DFT results

According to r2SCAN+rVV10, Cd4ZnO5 in No. 36 has a magnetization M of 0.00 μB per atom.

According to r²SCAN, Nb2Ni5Cu in No. 6 has a magnetization M of 0.00 μB per atom.

At the r²SCAN level, La2AlP3 in No. 62 shows a V/N of 23.6 Å^3/atom.

According to r²SCAN, Ru3GaGe2 in No. 19 has a bulk modulus K of 199 GPa.

At the r2SCAN+rVV10 level, LiCd2AlTe4 in I-42m shows a formation enthalpy of -0.67 eV/atom.

According to r²SCAN, Ca3CdO4 in No. 12 has an elastic shear modulus of 71 GPa and a Young's modulus of 179 GPa.

At the r2SCAN+rVV10 level, LaGeSe3 in P21/c shows a V/N of 26.6 Å^3/atom.

At the vdW-DF-cx level, the (10-11) surface of SiTe2 in P-3m1 shows a work function of 5.16 eV.